Simulation summary

r2SCAN+SOC predicts that Cu2In3Bi2 [C2/m, monoclinic] (remark: doubtful: it includes the strain energy of another functional's geometry) has a heat of formation of 0.10 eV atom⁻¹.